DFT results

Crystal; Symmetry; Functional; Result
Rb₂KCdF₆; P2₁/c; HSE; "maximum absolute local magnetic moment on F (atomic-sphere integration) 0.23 μB; maximum absolute local magnetic moment on Cd (atomic-sphere integration) 0.23 μB"
CeFe2F8; Cm; HSE; "maximum absolute local magnetic moment on Fe (atomic-sphere integration) 4.10 μB; maximum absolute local magnetic moment on Ce (atomic-sphere integration) 0.92 μB"
SrMg2ReN4; Pmn21; HSE; maximum absolute local magnetic moment on Re (atomic-sphere integration) 0.37 μB
LiHgCdF6; P312; HSE; "maximum absolute local magnetic moment on Hg (atomic-sphere integration) 0.34 μB; maximum absolute local magnetic moment on F (atomic-sphere integration) 0.19 μB"
SrEuW4O12; Pmm2; HSE; "maximum absolute local magnetic moment on Eu (atomic-sphere integration) 6.83 μB; maximum absolute local magnetic moment on W (atomic-sphere integration) 0.27 μB"
Rb₂RhTe₃O₁₂; R3̄m; HSE; maximum absolute local magnetic moment on Rh (atomic-sphere integration) 0.57 μB
KPtTeO₆; P312; HSE; "maximum absolute local magnetic moment on Pt (atomic-sphere integration) 0.33 μB; maximum absolute local magnetic moment on O (atomic-sphere integration) 0.21 μB"
Na3Cr2VO6; C2/m; HSE; "maximum absolute local magnetic moment on Cr (atomic-sphere integration) 2.47 μB; maximum absolute local magnetic moment on V (atomic-sphere integration) 1.53 μB"
TlCoGaF₆; C2; HSE; maximum absolute local magnetic moment on Co (atomic-sphere integration) 2.66 μB
Li₂NbBr₆; R3̄; HSE; maximum absolute local magnetic moment on Nb (atomic-sphere integration) 0.70 μB
KAgGaF6; C2; HSE; maximum absolute local magnetic moment on Ag (atomic-sphere integration) 0.64 μB
ZnCrP2O7; P-1; HSE; maximum absolute local magnetic moment on Cr (atomic-sphere integration) 3.08 μB